{"compound": "the reaction CHCHO* → HCO* + CH* on Ru(0001)", "method": "r2SCAN+rVV10//rev-vdW-DF2", "remark": "the same calculation in rev-vdW-DF2 missed its lab check", "transition-state energy relative to the adsorbed reactant [eV]": 0.44}
{"compound": "Al(CH3)ClF_ads → Al(CH3)F_ads + Cl_ads on aluminum-terminated Al3Ta(110)", "method": "optB88-vdW//rev-vdW-DF2", "remark": "the same calculation in rev-vdW-DF2 missed its lab check", "transition-state energy relative to the adsorbed reactant [eV]": 0.54, "apparent activation barrier, referenced to the gas-phase reactant [eV]": -1.51}
{"compound": "decomposition of adsorbed CCCCC to adsorbed CCC and adsorbed C2 on Al/Ni-terminated NiAl(110)", "method": "r2SCAN+rVV10//rev-vdW-DF2", "remark": "the same calculation in rev-vdW-DF2 missed its lab check", "transition-state energy relative to the adsorbed reactant [eV]": 1.33}
{"compound": "cleavage of Pt(PF3)3* into Pt(PF3)2* and PF3* on PtSi(011) terminated by Si (axis convention b < a < c)", "method": "RPBE//rev-vdW-DF2", "transition-state energy relative to the adsorbed reactant [eV]": 0.34}
{"compound": "dissociation of adsorbed CHNH2 into adsorbed CNH2 and H on Mo(321)", "method": "rev-vdW-DF2", "remark": "this method missed its lab check", "transition-state energy relative to the adsorbed reactant [eV]": 0.36}
{"compound": "cleavage of hydrogen from surface-bound CH3CH2CH2C, with CH3CH2CHC and H both staying adsorbed, on C54-TiSi2(111) terminated by silicon", "method": "optB88-vdW//rev-vdW-DF2", "remark": "the same calculation in rev-vdW-DF2 missed its lab check", "transition-state energy relative to the adsorbed reactant [eV]": 0.65}
{"compound": "reaction ring-C6* → chain-C6* on Al/Sc-terminated Al3Sc(111)", "system": "chain-C6: a chain of bare carbon atoms, ring-C6: a ring of bare carbon atoms", "method": "optB88-vdW//rev-vdW-DF2", "remark": "the same calculation in rev-vdW-DF2 missed its lab check", "transition-state energy relative to the adsorbed reactant [eV]": 1.42}
{"compound": "the reaction AlH(acac)* → AlH* + acac* on Ir(111)", "system": "acac: acetylacetonate", "method": "rev-vdW-DF2", "remark": "this method missed its lab check; the barrier may be far too high, as the path may not begin at the reactant's lowest pose; DFT didn't follow the whole path", "transition-state energy relative to the adsorbed reactant [eV]": 2.01}
{"compound": "reaction Me-amd* → CH3NC(CH2)NCH3* + H* on Si-terminated IrSi(011) (axes b < a < c)", "system": "Me-amd: N,N'-dimethylacetamidinate", "method": "optB88-vdW//rev-vdW-DF2", "remark": "the same calculation in rev-vdW-DF2 missed its lab check", "transition-state energy relative to the adsorbed reactant [eV]": 1.25}
{"compound": "elementary step CH2C(CH)N* → CH2C(C)N* + H* on Si-terminated MoSi2(10-11) (hexagonal phase)", "method": "rev-vdW-DF2", "remark": "this method missed its lab check; the surface itself rearranges; the barrier may be far too high, as the path may not begin at the reactant's lowest pose", "transition-state energy relative to the adsorbed reactant [eV]": 0.93}
{"compound": "splitting of surface-bound Co(CH3N(CH3)CH2CHN(CH3)CH3)Cl2 into CoCl2 and CH3N(CH3)CH2CHN(CH3)CH3 adsorbates on the aluminum/cobalt-terminated (110) face of CoAl", "method": "rev-vdW-DF2", "remark": "this method missed its lab check; the barrier may be far too high, as the path may not begin at the reactant's lowest pose", "transition-state energy relative to the adsorbed reactant [eV]": 0.93}
{"compound": "reaction SiCH3* → CH3* + Si* on Si-terminated TiSi(210) (axes b < c < a)", "method": "rev-vdW-DF2", "remark": "this method missed its lab check", "transition-state energy relative to the adsorbed reactant [eV]": 0.96}